Computed values

Crystal; Symmetry; System; Theory; Result
B₂PN; -; 2D form, uniaxial Δa/a0 = -1.6%, with a the shortest lattice vector; GGA-PBE; conduction band minimum below the vacuum level 3.13 eV
trigonal Hg₂Zn₂S₃Se; P3m1; -; GGA-PBEsol; volume 23.0 Å3/atom
Ge3ZrPtS7; I4mm; -; GGA-PBEsol; "mass density 4.574 g/cc; mean nearest-neighbor separation 2.369 Å; a-axis length 4.503 Å; lattice parameter c 26.09 Å; average distance from the Ge site to its first coordination shell 2.841 Å"
trigonal ZrTa₂C₃; P3̄m1; -; GGA-PBEsol; DOS near EF (about ±0.2 eV) 0.288 states/eV per atom